InGaAlP3 (Cm) by DFT (PBEsol) (remark: doubtful: it includes the strain energy of another functional's geometry) → mixing energy relative to Ga2AlP3 and In2AlP3 in the Imm2 structure 5.826 meV/atom